Calculated properties

Rh₅NiAl₄(110) (P4/mmm, #123) (8.4 Å slab) was studied in HSE06, where its net magnetization equals 0.19 μ_B/atom. Within r²SCAN, Cd4LaGd3Pd8 (Pm-3m) is found to have a net magnetization of 1.37 μ_B/atom. Within HSE06, Fe₆Ge₂P(10-10) (P-62m, #189) (5.5 Å slab) is found to have a net magnetization of 1.86 μ_B/atom. Within r²SCAN, CoPt₅Ni₄(110) (P4/mmm, #123) (5.7 Å slab) is found to have a net magnetization of 0.84 μ_B/atom. Fe₂CoPt(100) (I-4m2, #119) (5.4 Å slab) was studied in r²SCAN, where its net magnetization equals 2.19 μ_B/atom. Within BLYP, RuCo₂Ni₃Al₆ (P2/m, #10) is found to have a net magnetization of 0.05 μ_B/atom. SrFeO₆I(11-20) (P312, #149) (7.8 Å slab) was studied in r2SCAN+rVV10 (remark: not the ground state), where its net magnetization equals 0.41 μ_B/atom. Within HSE06, Sc₆IrCo₅(010) (Cmmm, #65) (13.1 Å slab) is found to have a net magnetization of 0.20 μ_B/atom. Within PBEsol, KFeAs(100) (P4/nmm, #129) (5.8 Å slab) is found to have a net magnetization of 0.75 μ_B/atom. Within HSE06, HfZr₃Co₄Ni₄In₄ (P-43m, #215) is found to have a net magnetization of 0.50 μ_B/atom. Within HISS, Mn₂Fe₅Al(100) (I4/mmm, #139) (9.7 Å slab) is found to have a net magnetization of 2.67 μ_B/atom. CsUAuTe₃ (Cmcm, #63) was studied in LDA, where its net magnetization equals 0.33 μ_B/atom. Within HSE06, a (110) film of BaVS3 (about 11 Å thick, with O for the outermost S) is found to have a net magnetization of 0.20 μ_B/atom. CuAlF₆(11-20) (R-3, #148) (7.3 Å slab) was studied in PBEsol, where its net magnetization equals 0.08 μ_B/atom. Within r²SCAN, MnCoGa(110) (I4mm, #107) (10.4 Å slab) is found to have a net magnetization of 1.67 μ_B/atom. LaCmCl₆ (P-6, #174) was studied in DD-r2SCANH, where its net magnetization equals 0.88 μ_B/atom. The (001) surface plane of thallium manganese chloride (TlMnCl₃) (Pnma, #62) (14.4 Å slab) was studied in r²SCAN, where its net magnetization equals 1.00 μ_B/atom. Within LDA, MgVN2 (R-3m) is found to have a net magnetization of 0.07 μ_B/atom. VSiO₃(001) (C2/c, #15) (9.9 Å slab) was studied in r2SCAN+D3(BJ)-ATM (remark: not the ground state), where its net magnetization equals 0.50 μ_B/atom. Within PBEsol+U+SOC, a (001)-oriented film of ErTiGe (thickness ≈ 8 Å, La substituted for the outermost Er) is found to have a net magnetization of 0.11 μ_B/atom. Co₂Pt₃(110) (I4/mmm, #139) (7.6 Å slab) was studied in mBEEF, where its net magnetization equals 0.99 μ_B/atom. Within HSE06, Fe₅O₈(100) (C2/m, #12) (9.5 Å slab) (remark: doubtful: the run may have ended in a false, metastable or unconverged electronic or spin state) is found to have a net magnetization of 1.08 μ_B/atom. The (101) surface of FePt5Zn4 (P4/mmm) (11.1 Å film) was studied in PBEsol, where its net magnetization equals 0.36 μ_B/atom. CuV₂F₁₂ (P-1, #2) was studied in r2SCAN+D3(BJ)-ATM, where its net magnetization equals 0.07 μ_B/atom.